Computed values

[DFT (PBEsol)] MoTaNbC3 (space group P4mm): bulk modulus B = 340 GPa
[hybrid DFT (HSE06)] tetragonal intermetallic CuRh₃ (space group I4/mmm, #139): bulk modulus B = 247 GPa